r2SCAN+rVV10 predicts that a random alloy of Hf0.952Co0.048S2 in P-3m1 has a volume per atom of 22 A^3/atom.
r2SCAN with HSE06 band edges gives Al substituting for Zn (Al_{Zn}) in tetragonal ordered Mg0.4Zn0.6Se0.2S0.8 in I-4m2 (2a (0, 0, 0)) a (1+/0) donor level above the valence band of 3.48 eV and a (1+/0) donor level below the conduction band of 0.05 eV.
DFT (r2SCAN) gives the (100) surface of Co2TiGa in Fm-3m (ending in half a plane of Co over TiGa) a displacement of surface cobalt atoms away from the middle of the slab of -0.14 Å.
DFT (r2SCAN) gives a neutral Cd vacancy defect (Vac_{Cd}) in tetragonal ordered Hg0.5Cd0.25Zn0.25S in I-42m (cadmium-rich environment) a change in net magnetic moment of 0.0 μB.
hybrid DFT (HSE06) gives N on Se's site in La3CuSnSe7 in P63 (site 2b at 1/3 2/3 0.19) (remark: further charges may be stable) a (0/1-) acceptor level above the valence band of 0.42 eV and a (0/1-) acceptor level below the conduction band of 1.76 eV.
r2SCAN with HSE06 band edges gives F on O's site in Sr3P6O6N8 in P-3 (remark: further charges may be stable) an emission bandwidth at 300 K for electron capture by a center of charge 0 of 0.89 eV.
DFT (r2SCAN) gives an isolated Sn impurity in orthorhombic Co-Pd compound CoPd in Cmcm (remark: it replaces Co; with a chemical potential of 0.0 eV for the replaced atom) a solution energy referenced to the solute's elemental chemical potential of -0.36 eV.
DFT (r2SCAN) predicts that the orthorhombic scandium palladium selenide Sc7Pd2Se2(100) surface in Imm2 (Sc7Pd2Se2 termination above Sc7Pd2Se2) has a direction-averaged surface stress (tensile positive) of 1.3 N/m.
r2SCAN with HSE06 band edges gives Cl on O's site in pseudowollastonite (CaSiO3) in C2/c (site 8f at 0.15 0.15 0.19, in the growth that favours it most) a formation energy (EF = Eg/2) of 1.49 eV.
DFT (r2SCAN) predicts that the (001) surface of Ca2WO5 in C2 (ending in O over Ca, from the bulk band edges) has an E_vac − E_CBM of 1.5 eV.
hybrid DFT (HSE06) predicts that a statistically disordered mixed crystal of AgGaTeS in I-42d has a bandgap calculated with spin–orbit coupling (SOC) of 1.37 eV, a calculated bowing parameter b of the energy gap of 1.27 eV and an Eg bowing b including spin-orbit effects of 1.20 eV.
r2SCAN+rVV10 with HSE06 band edges predicts that Mg on Sb's site in orthorhombic Sb2Se3 in Pnma (site 4c at 0.03 0.25 0.17, in the growth that favours it most) has a formation energy at the VBM for charge state +1 of 0.55 eV and a formation energy at the VBM for charge state -1 of 1.12 eV.
DFT (r2SCAN) predicts that the hexagonal LaSeF(0001) surface in P6_3/mmc (a half-occupied layer of Se termination above LaF) has a calculated surface band gap of 1.70 eV.
DFT (r2SCAN) gives the (01-12) surface of Y3Ag2Al7 in R-3m (ending in AgAl2 over Y) a displacement of surface silver atoms away from the middle of the slab of -0.05 Å and a displacement of surface aluminum atoms away from the middle of the slab of -0.02 Å.
r2SCAN+rVV10 predicts that Nb3SeI3Br4 in P3m1 has a monolayer thickness between outermost atomic centers of 3.56 Å, a lattice strain on going from bulk to free-standing monolayer of 0.0 %, a stacking period per layer in the parent crystal of 6.59 Å and a shortest interatomic distance between layers of 3.72 Å.
DFT (r2SCAN) predicts that the tetragonal calcium chromium phosphide CaCr2P2(001) surface in I4/mmm (a half-occupied layer of Ca termination above P) has a WF of 2.4 eV.